Sc3Zn4Si2 in #157, Ga substituting for Si, site fraction 1/6
functional: HSE06
ΔE_sub: 0.03 eV

D019 Ti3Sn in #194, Cu substituting for Sn, site fraction 1/6
functional: PET-OMAD-S (machine-learned potential)
ΔE_sub: 1.76 eV

YSI, Br substituting for S in a sheet, site fraction 1/12
functional: r2SCAN+D3(BJ)-ATM+SOC
remark: doubtful: it includes the strain energy of another functional's geometry
ΔE_sub: 1.63 eV

Pt4SSe5Te2 in #156, As substituting for Te (site 1 of 2), site fraction 1/6
functional: rVV10
ΔE_sub: 0.04 eV

ω-titanium, substitutional Zn dopant (11-fold site), site fraction 1/36
functional: HSE06
ΔE_sub: 0.20 eV

ZnBi2MnO6 in #146, Hg substituting for Zn, site fraction 1/4
functional: r2SCAN+rVV10
ΔE_sub: 3.54 eV

Ba2SrRuO6 in R-3, F substituting for O, 1 in 18
functional: r²SCAN
remark: not the ground state; doubtful: it includes the strain energy of another functional's geometry
ΔE_sub: -2.00 eV

BaCu4P2 in C2/m, Se substituting for P, 1 in 10
functional: r2SCAN-L
remark: doubtful: it includes the strain energy of another functional's geometry
ΔE_sub: -0.35 eV

Pt2CuAl in P4/mmm, Ge substituting for Pt, 1 in 16
functional: PET-OMAD-S (machine-learned potential)
ΔE_sub: 1.57 eV

LaCo in #166, Ni substituting for Co, site fraction 1/14
functional: SevenNet-l3i5 (machine-learned potential)
ΔE_sub: -0.08 eV

SrAg6Sn2 in P4/mmm, Pd substituting for Ag (14-fold site), 1 in 24
functional: r²SCAN
ΔE_sub: -0.43 eV

Sc4ZnS2 in P21/m, Cl substituting for S, 1 in 8
functional: SG4
remark: doubtful: it includes the strain energy of another functional's geometry
ΔE_sub: 1.40 eV

Mg2Hf2Pt3 in R-3m, Zr substituting for Hf, 1 in 8
functional: r2SCAN+D3(BJ)-ATM
ΔE_sub: 0.07 eV

Y4OsBr4 in #15, Re substituting for Os, site fraction 1/4
functional: r2SCAN+rVV10
remark: doubtful: it includes the strain energy of another functional's geometry
ΔE_sub: 0.88 eV

WZnAl2 in I-4m2, Ta substituting for W, 1 in 9
functional: vdW-DF3-opt1
ΔE_sub: -0.27 eV

MnGa4 in #166, Ru substituting for Mn, site fraction 1/6
functional: HSE06
remark: doubtful: it includes the strain energy of another functional's geometry
ΔE_sub: -1.84 eV

Ti2ZrMoSe8, Sb substituting for Se (next to 1 Mo and 2 Ti) in a sheet, 1 in 16
functional: PET-OMat-S (machine-learned potential)
ΔE_sub: 1.48 eV

Rb4PtAs2 in #166, Sn substituting for As, site fraction 1/8
functional: r2SCAN+SOC
remark: doubtful: it includes the strain energy of another functional's geometry
ΔE_sub: 1.21 eV

MgScIrNi in #216, Pt substituting for Ir, site fraction 1/8
functional: r2SCAN+rVV10
ΔE_sub: -0.71 eV

Sn3Ge8Si in #156, P substituting for Ge (site 4 of 8), site fraction 1/24
functional: PBEsol
remark: doubtful
ΔE_sub: -0.03 eV

WMoS2Te2 in #160, Bi substituting for S (next to 3 Mo), site fraction 1/8
functional: rVV10
ΔE_sub: 2.20 eV

Sc12ZrIn3 in #123, Ga substituting for In (site 2 of 2), site fraction 1/6
functional: PBEsol
ΔE_sub: 0.02 eV

CoNi5Ge2 in #55, Si substituting for Ge, site fraction 1/8
functional: AM05
remark: doubtful: it includes the strain energy of another functional's geometry
ΔE_sub: -0.79 eV

NbRu2Al in #225, Mo substituting for Al, site fraction 1/8
functional: r²SCAN
ΔE_sub: 3.41 eV